First-principles data

optB86b-vdW predicts that cubic VRu7 (Fm-3m) (same cell size and shape as VNi7) (remark: doubtful) has a density of states within about 0.2 eV of the Fermi level of 0.792 states/eV per atom.
PET-OMat-S (machine-learned potential) predicts that PbGe2Si5 (Pmm2) (at 8 GPa) has a volume of 21.2 Å³/atom.